* otherwise clean GaAs(001)-β2(2×4) surface, reaction Ga(CH3)2* → GaCH3* + CH3(g) (desorption of a radical) at a surface As atom at the trench's edge, 2.55 nm² slab cell: rev-vdW-DF2//r²SCAN+rVV10 (remark: not checked against measurements; includes a rearrangement of the surface) desorption energy 2.94 eV
* single Ru-for-Co substitution 0.2 Å under the mixed Al–Co termination of CoAl(110): rev-vdW-DF2 (remark: run without spin, though it may be magnetic) height of Ru above the clean surface's top atoms -0.09 Å, displacement of Ru from the lattice site 0.11 Å, distance from Ru to the nearest Al 2.48 Å, distance from Ru to the nearest Co 2.87 Å, Bader charge of Ru -2.23 e, largest displacement of a host atom 0.06 Å
* α-cristobalite SiO2(101) with a surface NH2 density of 4.9 nm⁻², reaction N-H* + SiCl4 → N-SiCl3* + HCl (first ligand exchange), periodic cell with a 1.63 nm² cross section: r²SCAN+rVV10 (remark: not checked against measurements; the surface is metastable, as it has a lower form) adsorption energy before reaction (negative if bound) -0.42 eV, reaction energy (from the separated reactants to the separated products) -0.09 eV, reaction energy (from the separated reactants to the separated products, at the best site found) -0.20 eV, reaction energy (from the separated reactants to the adsorbed products, before desorption) -0.32 eV, desorption energy of the gaseous product 0.23 eV
* diamond cubic Si (space group Fd-3m), Pt on Si's site next to interstitial O, charge +1, spin 1/2, about Cs symmetry, nucleus: Si with 4 Si at 2.35 to 2.37 Å, 6.03 Å from the atom with the most spin, mean of 2 alike: HSE (remark: probably depends on the cell's size; the isotropic part lacks core polarization) isotropic ²⁹Si hyperfine coupling a -7.67 MHz, axial ²⁹Si hyperfine coupling b (A∥ = a + 2b) -2.80 MHz
* gas-phase dissociation Sb(OMe)⁻ → Sb⁻ + OCH3: ωB97M-V//ωB97X-D3(BJ) (remark: not checked against measurements) dissociation energy at 0 K 2.58 eV
* wurtzite Al0.67Sc0.33N(0001) thin-film capacitor with its top and bottom Al(111) electrodes shorted together, 12-cation-layer monodomain film, zigzag-chain ordering of the minority cation, abrupt interfaces, face-centered cubic aluminum strained to match: r²SCAN+rVV10 (remark: not checked against measurements; an electrode reconstructed) out-of-plane electric field in the film (negative if it opposes the polarization) 0.8 MV/cm
* clean Mo(110) surface, one impact of a neutral 35 eV Ar atom, target at 0 K, bombarded at normal incidence, line of incidence 0.87 Å from Mo in the surface plane and 0.84 Å from Mo 2.1 Å beneath it, depth zero at the highest host atom, negative on the vacuum side: r²SCAN molecular dynamics (remark: one trajectory, not a mean) distance from the projectile to its nearest atom (at 29.3 fs) 1.65 Å, distance from the projectile to its nearest atom (at 38.1 fs) 1.84 Å, distance from the projectile to its nearest atom (at 59.6 fs) 2.58 Å, distance from the projectile to its nearest atom (at 69 fs) 3.27 Å, distance from the projectile to its nearest atom (at 78.2 fs) 3.76 Å, distance from the projectile to its nearest atom (at 96.6 fs) 4.63 Å
* sapphire (Al2O3), O interstitial (O_{i}), -1 charge state, S = 1/2, symmetry close to C2: PBEsol on HSE06 geometries (remark: this charge is never the stable one) net spin on all the Al atoms 0.00 electrons, net spin on all the O atoms 1.00 electrons
* gas-phase dissociative ionization e⁻ + InMe(vinyl) → In(vinyl) + CH3⁺ + 2 e⁻: PBE0-D3(BJ)//ωB97X-D3(BJ) (remark: not checked against measurements) thermochemical threshold energy at 0 K 11.08 eV
* gaseous MoCl(CO)⁺, quintet, cation of: carbonylchloromolybdenum: ωB97X-D3(BJ) harmonic wavenumber (mode 1 of 6 in ascending order) 67 cm-1, harmonic wavenumber (mode 2 of 6 in ascending order) 298 cm-1, harmonic wavenumber (mode 3 of 6 in ascending order) 324 cm-1, harmonic wavenumber (mode 4 of 6 in ascending order) 328 cm-1, harmonic wavenumber (mode 5 of 6 in ascending order) 458 cm-1, harmonic wavenumber (mode 6 of 6 in ascending order) 2306 cm-1
* gaseous Rh(hfac)(cod), name: (1,5-cyclooctadiene)(hexafluoroacetylacetonato)rhodium: ωB97X-D3(BJ) Rh-O distance (center to ligand) 2.069 Å, shortest Rh-C distance (center to ligand) 2.094 Å, longest Rh-C distance (center to ligand) 2.110 Å, O-Rh-O angle 90 degrees, O-Rh-cod angle 135 degrees
* I in place of one Pd atom 2.3 Å below the Pd(111) surface: BEEF-vdW on rescaled rev-vdW-DF2 geometries (remark: the same calculation in rev-vdW-DF2 missed its lab check on pure metals) substitution energy (I taken from gaseous HI minus ½ H2, Pd returned to solid Pd) 0.21 eV, segregation energy (from the like site 4.5 Å deep, negative if this site is favored) -0.07 eV
* gaseous SiCpF3⁻, doublet, anion of: (cyclopentadienyl)trifluorosilane: ωB97X-D3(BJ) (remark: the ion is at best metastable) Hirshfeld charge on the Si atom 0.33 e, Hirshfeld charge on the cyclopentadienyl ligand -0.53 e, least positive Hirshfeld charge on one F atom -0.30 e, most positive Hirshfeld charge on one F atom -0.26 e, Hirshfeld spin population on the Si atom 0.56, Hirshfeld spin population on the cyclopentadienyl ligand 0.30
* polar orthorhombic (Pca21) Hf0.5Zr0.5O2 with Sr on 3.12% of the cation sites and compensating vacancies on 1.56% of the O sites, (111) film at 0% biaxial strain, one quasi-random Zr16Hf15SrO63 cell, single domain, axis 1 the long one and 3 along the polarization as counted from fluorite: r²SCAN (remark: not checked against measurements) elastic constant C11 354 GPa, elastic constant C22 378 GPa, elastic constant C33 377 GPa, elastic constant C23 123 GPa, elastic constant C13 106 GPa, elastic constant C12 136 GPa
* amorphous InGaZnO4 of low density (5.24 g/cm³), Ga atom (bonded to 5 O at 1.87 to 2.05 Å), defect-free, quenched sample 6: LAK on r²SCAN geometries (remark: such values missed their lab check; a learned potential made the glass) quadrupole coupling C_Q of ⁷¹Ga -8.3 MHz
* beta-Si3N4, Pt replacing Si (Pt_{Si}), charge -1, spin 1/2, about C1 symmetry, nucleus: Si with 4 N at 1.66 to 1.75 Å, 3.18 Å from the atom with the most spin, mean of 2 alike: r²SCAN on HSE06 geometries net spin on the atom (in its Voronoi cell) 0.009 electrons